- near-interfacial V_O in an amorphous HfO2/Al2O3 bilayer, both layers amorphous, distance to interface 2 = 0.5 Å, in a-Al2O3, nearest neighbors 2 × Al, 1 × Hf: TASK (remark: one site in one model; a nearby site is lower; a lower state of another sort isn't counted; not converged with the cell's size; a lower structure may be missing; the same calculation in HSE06 missed its lab check) transition level above valence band of amorphous HfO2 (+2/0) 2.59 eV